[r2SCAN + SOC] LiHoS₂ (space group R3̄m), electrons: S at carrier concentration 1e+18 cm⁻³ and T = 300 K = -515 uV/K, S at carrier concentration 1e+19 cm⁻³ and T = 300 K = -319 uV/K, S at carrier concentration 1e+20 cm⁻³ and T = 300 K = -140 uV/K, S at carrier concentration 1e+21 cm⁻³ and T = 300 K = -37 uV/K
[DFT (r2SCAN)] Li2CuW2O8 (space group P-1), at 300 K: median free path of the heat carriers = 28 nm, median v_g of heat-carrying phonons = 2.6 km s⁻¹, median τ_ph (heat carriers) = 10 ps